DFT results

monoclinic HfTe3 (P2_1/m)
functional: rMS-RPBEl
density of electronic states g(E) within roughly 0.4 eV on either side of the Fermi level: 0.312 states/eV per atom

NiAl3 (Pnma), (001) surface, 9.6 Å film
functional: r²SCAN
avg. NN distance rNN: 2.353 Å
film thickness t from the outermost nuclear positions: 7.684 Å
smallest interatomic separation: 2.261 Å